Simulation summary

Crystal, Space group, Method, Remark, Result, measured
FrMgAlF6, "Imma, orthorhombic", DFT (r2SCAN), -, energy above hull 0.0 meV/atom; density 5.00 g/cm³; formation energy with spin-orbit coupling -3.739 eV/atom, -
C10H15ClN4O2S, "P-1, triclinic", r2SCAN+rVV10, -, field gradient Vzz (S) 20.7 ×10²¹ V/m²; field gradient's asymmetry (S) 0.82; quadrupole coupling size (S) 34.7 MHz; highest NQR line (S) 19.2 MHz; field gradient Vzz (Cl) 4.03 ×10²¹ V/m²; field gradient's asymmetry (Cl) 0.77, -
Y3ScSe4, "Cmmm, orthorhombic", DFT (r2SCAN), -, interband ε2 (0.5 eV) 7.9; interband ε2 (0.75 eV) 3.9; interband ε2 (1 eV) 3.1; interband ε2 (1.25 eV) 2.6; interband ε2 (1.5 eV) 2.3; interband ε2 (2 eV) 1.8, -
SrTb2S4, "Pnma, orthorhombic", DFT (r2SCAN), 4f levels left out, gap slope with pressure -55.0 meV/GPa; computed gap slope with log volume 3.29 eV; computed least direct gap slope with log volume 3.29 eV; hydrostatic bulk modulus 59.7 GPa, -
TmSbO4, "P21/c, monoclinic", hybrid DFT (HSE06), 4f levels left out, computed least direct gap 4.45 eV; computed band gap with spin-orbit coupling 4.32 eV; computed least direct gap with spin-orbit coupling 4.45 eV, -
LaCeNiSe4, "P21/m, monoclinic", DFT (r2SCAN), -, mean Bader charge (La) 1.84 e; mean Bader charge (Ce) 1.78 e; mean Bader charge (Ni) 0.32 e; mean Bader charge (Se) -0.99 e, -
YbSe2, "P4/nmm, tetragonal", hybrid DFT (HSE06), -, sizes of the largest moments within atomic spheres (Yb) 0.71 μB, -
PuBr3F, "P1, triclinic", hybrid DFT (HSE06), -, computed band gap 1.55 eV, -
Ba4LuMn3O12, R-3m, r2SCAN+U, -, field gradient Vzz (Lu) 3.13 ×10²¹ V/m²; field gradient's asymmetry (Lu) 0.00; quadrupole coupling size (Lu) 264 MHz; highest NQR line (Lu) 56.5 MHz, -
Na2Cr2O7 (sodium dichromate(VI)), "P-1, triclinic", DFT (r2SCAN), -, mean electron mass 24.00 electron masses, -
Nb2PtSe4S2, "C2/m, monoclinic", r2SCAN+rVV10, -, nearest neighbours (Pt–S) 2.33 Å; nearest neighbours (Pt–Se) 2.46 Å; nearest neighbours (Nb–S) 2.50 Å; nearest neighbours (Nb–Se) 2.61 Å, -
YAgF4, "Pnma, orthorhombic", r2SCAN with spin–orbit coupling, -, valence spin splitting 0.00 meV; valence spin splitting coefficient α 0.00 eV Å; conduction spin splitting 0.00 meV; conduction spin splitting coefficient α 0.00 eV Å, -
Sr2IrPt3Ga4, "P-4m2, tetragonal", DFT (r2SCAN), -, volume 19.4 Å³ per atom, -
USnO, P4/nmm, DFT (r2SCAN), -, net moment 0.92 μB per atom, -
Tl4CePu3S8, "R-3m, rhombohedral", r2SCAN+rVV10, -, electron density of states mass 9.9 m_e; effective density of conduction states at 300 K 7.8e+20 per cm³; distance to the next conduction band of its spin 0.00 eV; distance to the conduction bottom of the other spin 0.82 eV; hole density of states mass 12 m_e; effective density of valence states at 300 K 1.1e+21 per cm³, -
Ba2SrZn9, R-3m, DFT (r2SCAN), -, reflectance (450 nm) 60 %; reflectance (550 nm) 57 %; reflectance (633 nm) 56 %; reflectance (650 nm) 56 %, -
MgMoF6, "C2/m, monoclinic", r2SCAN+U+rVV10, -, net moment 0.00 μB per atom, -
Y4Ir3Au, "P4/mmm, tetragonal", DFT (r2SCAN), -, interband ε2 (0.5 eV) 70; interband ε2 (0.75 eV) 45; interband ε2 (1 eV) 29; interband ε2 (1.25 eV) 20; interband ε2 (1.5 eV) 14; interband ε2 (2 eV) 8.9, -
Ba2RuPtGa6, "R-3m, rhombohedral", DFT (r2SCAN), -, mean interband ε2 from 800 to 2500 nm 33, -
Hf2Zr4In3C3, C2/c, DFT (r2SCAN), -, states at the Fermi level 0.25 per eV per atom, -
LaMgPtAl, "Cmc21, orthorhombic", DFT (r2SCAN), -, states at the Fermi level 0.40 per eV per atom, -
RbHgTe, "Imm2, orthorhombic", r2SCAN+rVV10, -, field gradient Vzz (Te) -36.9 ×10²¹ V/m²; field gradient's asymmetry (Te) 0.43, -
51R-carborundum, -, DFT (r2SCAN), -, mean electron mass 0.52 electron masses, "SiC (alpha, wurtzite, P63mc): electron mass = 0.6 m_e (300 K)"
PbTiO3, Cc, DFT (r2SCAN), -, r2SCAN gap without the coupling 2.98 eV, -